Computed values

Task: estimate the r²SCAN on HSE06 geometries result for aluminum-site mercury (HgAl) in w-AlN (charge +1, spin 1, about Cs symmetry, nucleus: Al with 4 N at 1.87 to 1.90 Å, 3.84 Å from the atom with the most spin, mean of 2 alike).
Answer: ²⁷Al nuclear quadrupole coupling constant (NQCC) -2.89 MHz and N↑ − N↓ in the atom's Voronoi cell 0.004 electrons